Crystal  Case  Method  Remark  Result
bare Ir(111) surface  ordered monolayer of the thiol C12H23F3S (R-SH → RS* + ½ H2, R = 12,12,12-trifluorododecyl), coverage 4.49 molecules nm⁻², 2 per surface cell  optB88-vdW on rev-vdW-DF2 geometries  this kind of calculation missed its lab check; such changes were mostly too negative; noisy by about 0.05 eV  overlayer-induced change in work function ΔW -0.23 eV
bare Ta(110)  ordered monolayer of the thiol C11H25NS (R-SH → RS* + ½ H2, R = 11-aminoundecyl), 4.35 molecules per nm², 1 per cell  r2SCAN+rVV10 on rev-vdW-DF2 geometries  this kind of calculation missed its lab check; such changes were mostly too negative; its size may be too small, as electrons may leak into the layer  overlayer-induced change in work function ΔW -3.39 eV
bare AlN(10-10)  ordered monolayer of the alcohol C8H18O (R-OH → RO* + H*, R = octyl, H* on a surface anion), 4.32 molecules per nm², 2 per cell  r2SCAN+rVV10 on rev-vdW-DF2 geometries  this kind of calculation missed its lab check; such changes were mostly too negative  ΔΦ (vacuum level shift, no band bending) -0.11 eV
bare Co(0001) surface  ordered monolayer of the carboxylic acid C13H10O2 (R-COOH → RCOO* + ½ H2, R = biphenyl-4-yl), coverage 4.76 molecules nm⁻², 2 per surface cell  r2SCAN+rVV10 on rev-vdW-DF2 geometries  this kind of calculation missed its lab check; such changes were mostly too negative  overlayer-induced change in work function ΔW -1.88 eV
bare Pt(111)  ordered monolayer of the carboxylic acid C13H23F3O2 (R-COOH → RCOO* + ½ H2, R = 12,12,12-trifluorododecyl), 4.28 molecules per nm², 2 per cell  optB88-vdW on rev-vdW-DF2 geometries  this kind of calculation missed its lab check; such changes were mostly too negative; noisy by about 0.05 eV  overlayer-induced change in work function ΔW -0.57 eV
bare Ni(111)  ordered monolayer of the sulfonic acid C12H26O3S (R-SO3H → RSO3* + ½ H2, R = dodecyl), 4.81 molecules per nm², 1 per cell  r2SCAN+rVV10 on rev-vdW-DF2 geometries  this kind of calculation missed its lab check; such changes were mostly too negative  overlayer-induced change in work function ΔW -0.36 eV
bare wurtzite ZnO(10-10)  ordered monolayer of the alcohol C10H5F17O (R-OH → RO* + H*, R = 1H,1H,2H,2H-perfluorodecyl, H* on a surface anion), 1.99 molecules per nm², 1 per cell  r2SCAN+rVV10 on rev-vdW-DF2 geometries  this kind of calculation missed its lab check; such changes were mostly too negative  ΔΦ (vacuum level shift, no band bending) -0.47 eV
bare (110)-oriented NiAl surface  ordered monolayer of the thiol C4H10S (R-SH → RS* + ½ H2, R = butyl), coverage 3.46 molecules nm⁻², 2 per surface cell  optB88-vdW on rev-vdW-DF2 geometries  this kind of calculation missed its lab check; such changes were mostly too negative; noisy by about 0.05 eV  overlayer-induced change in work function ΔW -1.41 eV
adsorbate-free rutile-type SnO2(110)  ordered monolayer of the amine C12H27N (R-NH2 → RNH2*, R = dodecyl), coverage 2.33 molecules nm⁻², 1 per surface cell  BEEF-vdW on rev-vdW-DF2 geometries  this kind of calculation missed its lab check; sensitive to the slab's thickness; such changes were mostly too negative  ΔΦ (vacuum level shift, no band bending) -2.20 eV
adsorbate-free rutile-type TiO2(110)  ordered monolayer of the alcohol C18H38O (R-OH → RO* + H*, R = octadecyl, H* on a surface anion), coverage 3.49 molecules nm⁻², 2 per surface cell  r2SCAN+rVV10 on rev-vdW-DF2 geometries  this kind of calculation missed its lab check; sensitive to the slab's thickness; such changes were mostly too negative; protons moved, so the layer isn't quite the equation's product  ΔΦ (vacuum level shift, no band bending) -1.69 eV
bare Ru(0001) surface  ordered monolayer of the sulfonic acid C6H6O3S (R-SO3H → RSO3* + ½ H2, R = phenyl), coverage 3.97 molecules nm⁻², 2 per surface cell  optB88-vdW on rev-vdW-DF2 geometries  this kind of calculation missed its lab check; such changes were mostly too negative; noisy by about 0.05 eV  overlayer-induced change in work function ΔW -2.85 eV
pristine (010) surface of β-Ga2O3  ordered monolayer of the carboxylic acid C9H18O2 (R-COOH → RCOO* + H*, R = octyl, H* on a surface anion), coverage 1.46 molecules nm⁻², 1 per surface cell  BEEF-vdW on rev-vdW-DF2 geometries  this kind of calculation missed its lab check; such changes were mostly too negative  ΔΦ (vacuum level shift, no band bending) -1.26 eV